Computed values

* As substituting for Si at the coincidence interface of tetragonal MoSi2(110) with N-terminated WC-type TaN(0001), one solute atom per 0.71 nm², matched at 4:9 surface cells, rotated by 0.1°, TaN strained by 2.8% and 2.5%: PBEsol (remark: not checked against measurements; an idealized interface, with no sites tried inside the TaN) energy of the solute at its most stable segregation site minus that on a substitutional site in bulk MoSi$_2$ -0.75 eV
* Sb substituting for Si at the metastable form of the coincidence interface of tetragonal MoSi2(110) with O-terminated α-quartz SiO2(0001), substituting on the most open Si site, one solute atom per 1.59 nm², matched at 9:7 surface cells, rotated by 19°, SiO2 strained by 4.4% and 4%: r²SCAN (remark: not checked against measurements; an idealized interface, with no sites tried inside the SiO2; the partner has distorted; the clean interface may be only metastable; the host has moments that may be an artifact) E$_{seg}$ relative to a substitutional site in bulk MoSi$_2$ (negative if bound) -1.86 eV